| Formula | Space group | Case | Functional | Remark | Result | experiment |
|---|---|---|---|---|---|---|
| HfTi$_5$N$_5$ | P$\bar{1}$, #2 | nitrogen-site oxygen (site 1 of 3), 1/15 substitution | DFT-PBEsol | - | substitution energy -1.53 eV | - |
| La$_4$PtPd$_3$ | Pmm2, #25 | neutral antisite palladium on the platinum sublattice, 32-atom host supercell | hybrid DFT (HSE06) | - | density of states within about 0.4 eV of the Fermi level 0.646 states/eV per atom | - |
| Ni3Au5 | Cmmm | Pd substituting for Au (site 1 of 3), 1 in 20 | DFT (r2SCAN) | - | lattice constant a 7.340 Å; lattice constant b 8.152 Å; lattice constant c 3.988 Å; mean distance from the doped site to its 12 nearest neighbours 2.778 Å; change in volume per atom -0.550 % | - |
| lutetium orthoniobate (LuNbO$_4$) | C2/m, #12 | (110) surface, t$_{film}$ = 11.3 Å | DFT-PBEsol | - | electron affinity 2.99 eV | - |
| Ba$_2$NbN$_3$ | C2/c, #15 | neutral nitrogen-site vacancy (site 2 of 4), 24-atom host supercell | DFT (r2SCAN) | doubtful: the moment doesn't fit the electron count, so bands are partly filled on this k-mesh | net spin moment of the cell 0.503 μB; largest spin moment on one atom 0.045 μB | - |
| LaIrIn$_4$ | Pmma, #51 | - | DFT (r2SCAN) | - | energy of formation -0.54 eV per atom | - |
| WCoPt | Imm2, #44 | - | mBEEF | - | calculated band gap 0.00 eV | - |
| Cs$_5$CuBi$_2$ | R$\bar{3}$m, #166 | (10$\bar{1}$0) surface, t$_{film}$ = 5.6 Å | DFT (r2SCAN) | - | work function 1.62 eV | - |
| Ag3Cu | R-3m | (11-20) surface, 5.6 Å film | MACE-MPA-0 (machine-learned potential) | - | surface energy 0.87 J/m² | - |
| Hf4SeS | P-6m2 | Zr substituting for Hf (3-fold site), 1 in 16 | DFT (r2SCAN) | - | density of states within about 0.4 eV of the Fermi level 0.451 states/eV per atom | - |
| MoAl$_2$ | Cmcm, #63 | (001) surface, t$_{film}$ = 9.2 Å | hybrid DFT (HSE06) | - | calculated band gap 0.00 eV | bulk MoAl2 (phase not stated): band gap = 0 eV (metallic, no gap) |
| CaRhP | P2$_1$3, #198 | (001) surface, t$_{film}$ = 9.2 Å | DFT-PBEsol | - | work function 3.74 eV | - |
| IrCo$_3$Te$_8$ | C2/m, #12 | - | MS-PBEl | doubtful: it includes the strain energy of another functional's geometry | energy of formation -0.27 eV per atom | - |
| ReMo2S5Te | Cm, no. 8 | 2D sheet, 1L nanosheet | r²SCAN+D3(BJ) | - | cleavage energy 0.45 J/m² | - |
| CuPS3 | P42/mnm | Se substituting for S (2-fold site), 1 in 24 | DFT (r2SCAN) | - | lattice constant a 5.326 Å; lattice constant c 14.94 Å; mean distance from the doped site to its 2 nearest neighbours 2.274 Å; change in volume per atom 0.512 % | - |
| AgTlS | Pnma, #62 | (010) surface, t$_{film}$ = 6.5 Å | DFT (r2SCAN) | - | electron affinity 3.78 eV | - |
| CaYPt$_4$Sn$_2$ | P$\bar{6}$m2, #187 | neutral tin-site vacancy, 32-atom host supercell | HSE12s | - | density of states within about 0.4 eV of the Fermi level 0.404 states/eV per atom | - |
| TaRuRhGa | I$\bar{4}$m2, #119 | gallium-site zinc, 1/8 substitution | DFT-PBEsol | - | substitution energy 0.37 eV | - |
| Pd$_4$SeS$_7$ | P3m1, #156 | - | rVV10 | - | volume 18.6 Å³ per atom | - |
| SbP | R3m | sheet, 3 layers | TPSS | doubtful | work function 3.75 eV | - |
| Sb2SSeTe | - | nanosheet | DFT-PBEsol | doubtful | electron affinity 4.93 eV | - |
| TiGe2O6 | C222 | - | revTPSS | - | volume 17.8 Å³ per atom | - |
| rhombohedral elemental antimony | - | substitutional hafnium, 1/54 substitution | hybrid DFT (HSE06) | doubtful | density of states within about 0.4 eV of the Fermi level 0.245 states/eV per atom | - |
| WIrCo$_2$ | Ama2, #40 | cobalt-site manganese (next to 6 Co, 2 Ir and 4 W), 1/16 substitution | DFT-PBEsol | - | lattice constant a 4.185 Å; lattice constant b 9.104 Å; lattice constant c 5.200 Å; mean distance from the doped site to its 12 nearest neighbours 2.583 Å; change in volume per atom 0.040 % | - |
| Mg$_4$ZnSTe$_2$Se$_2$ | P1, #1 | - | DFT-PBEsol | - | hole mass (harmonic mean over directions) 0.518 m_e; median energy of the optical transitions 5.289 eV; energy of mixing from Mg4ZnSSe4 and Mg4ZnSTe4 in the P1 structure 12.66 meV/atom | - |
| cubic antiperovskite Ca$_3$GeO | Pm$\bar{3}$m, #221 | calcium-site scandium, 1/24 substitution | DFT (r2SCAN) | - | lattice constant a 4.699 Å; change in volume per atom -1.065 % | - |
| CsK2Au3C6 | C2/m | - | revPBE0 | doubtful: it includes the strain energy of another functional's geometry | energy of mixing from CsAuC2 and KAuC2 in the P4/mmm structure 10.18 meV/atom | - |
| YSc$_2$AlO$_6$ | R3, #146 | aluminum-site tin, 1/4 substitution | HLE17 | - | net spin moment of the cell 1.012 μB; largest spin moment on one atom 0.335 μB | - |
| MgCd$_2$ZnS$_3$Te | Pm, #6 | - | HSEsol | - | calculated band gap 2.05 eV | - |
| MgIrZn2O6 | R3 | neutral H interstitial, 40-atom cell, from the pure elements | r²SCAN+rVV10+SOC | - | defect formation energy -1.27 eV | - |
| NbCoGe | F$\bar{4}$3m, #216 | (110) surface, t$_{film}$ = 14.0 Å | r²SCAN+rVV10 | doubtful: the gap is so narrow that the bands may be crossed or inverted | calculated band gap 0.14 eV | - |
| Li$_4$UO$_5$ | I4/m, #87 | oxygen-site phosphorus (next to 5 Li and 1 U), 1/20 substitution | r²SCANh | doubtful | calculated widest gap near the Fermi level 1.484 eV; calculated gap between filled and empty levels 1.484 eV | - |